Calculated properties

compound  system  method  remark  quadrupole coupling C_Q of ¹⁷O [MHz]
low-density a-InGaZnO4 model with ρ = 5.53 g·cm⁻³  O atom (bonded to 1 In, 1 Ga and 1 Zn; 2.57 Å from the defect) at an O vacancy holding two H (charge 0; as two H on metals; the missing O was bonded to 3 In and 1 Ga; nearest metals Ga at 1.9 Å, In at 2.3 Å, In at 2.4 Å, In at 2.8 Å and In at 3.6 Å)  LAK on r2SCAN geometries  such values missed their lab check; a learned potential made the glass; includes a lasting rearrangement of the glass  4.52